DFT results

Y2CoC4 [Ibam, No. 72] by r2SCAN -> mean Bader charge on yttrium atoms 1.89 e, mean Bader charge on cobalt atoms 0.48 e, mean Bader charge on carbon atoms -1.06 e
AgAu2Zn [P4/mmm, No. 123] by r2SCAN -> elastic stiffness constant C11 145 GPa, elastic stiffness constant C12 116 GPa, elastic stiffness constant C13 126 GPa, elastic stiffness constant C33 139 GPa, elastic stiffness constant C44 49.2 GPa, elastic stiffness constant C66 30.4 GPa
Ba2Rh2In3 [C2/m, No. 12] by r2SCAN -> V/N 26.4 Å³/atom
Pd6SnBi [P4/mmm] by r2SCAN -> Re εr at 633 nm wavelength -8.8, imaginary dielectric function ε2(633 nm) 37
In3AsTeSe2 [Cm] by r2SCAN+rVV10 shifted to the HSE06 gap -> static refractive index n(0) 2.85, high-frequency dielectric constant 8.14, real part of the complex refractive index at 589 nm 3.25, long-wavelength refractive-index anisotropy 0.038, birefringence value (Δn) at λ = 589 nm 0.156, optical absorption edge at 1 μm⁻¹ (direct transitions only) 1.39 eV
CoRhAs [Pnma, No. 62] by r2SCAN -> resistivity–mean free path product along the worst axis 25.1 ×10⁻¹⁶ Ω m², current spin polarization 33 %
Cs3WCl2F6 [C2/m, No. 12] by r2SCAN+U -> average Bader volume of Cs 38.8 Å3, average Bader volume of W 9.8 Å3, average Bader volume of Cl 39.2 Å3, average Bader volume of F 17.6 Å3
WMoC [P2_1/c, No. 14] by r2SCAN -> 450 nm reflectance 55 %, 550 nm reflectance 53 %, 633 nm reflectance 55 %, 650 nm reflectance 56 %
Cs2KAcBr6 [P21/c] by r2SCAN+rVV10 -> calculated min. direct gap (incl. SOC) 5.16 eV
Cs3KCl4 [Cmmm] by r2SCAN+rVV10 -> energy separation between the two highest valence bands 0.00 eV
Sc4AuAl3 [P4/mmm, No. 123] by r2SCAN -> dNN(Sc–Au) 2.91 Å, dNN(Sc–Al) 2.92 Å
Ba3Zn4In2 [C2/m, No. 12] by r2SCAN -> lightness (L*) 77, CIELAB red-green coordinate a* 4, CIE 1976 b* coordinate 5, C* (CIELAB color) 7
Li3Ba2US6 [C2/m, No. 12] by r2SCAN+rVV10 -> average Bader volume of Li 4.1 Å3, average Bader volume of Ba 27.3 Å3, average Bader volume of U 18.1 Å3, average Bader volume of S 34.8 Å3
KCuMgCl5 [C2/c, No. 15] by r2SCAN+U+rVV10 -> mean Bader charge on potassium atoms 0.87 e, mean Bader charge on copper atoms 1.02 e, mean Bader charge on magnesium atoms 1.74 e, mean Bader charge on chlorine atoms -0.73 e
CaSnSiS4 [P2_1/m, No. 11] by r2SCAN+rVV10 -> Sn 5s electron count per atom (filled states) 1.9, occupied Sn 5s band center relative to the valence band maximum -4.99 eV, Sn 5p electron count per atom (filled states) 1.5, Si 3p electron count per atom (filled states) 2.3, S 3p electron count per atom (filled states) 4.8, occupied S 3p band center relative to the valence band maximum -2.26 eV
SrMgPdGa2 [Imm2, No. 44] by r2SCAN -> dNN(Pd–Ga) 2.52 Å, dNN(Mg–Pd) 2.62 Å, dNN(Sr–Ga) 3.33 Å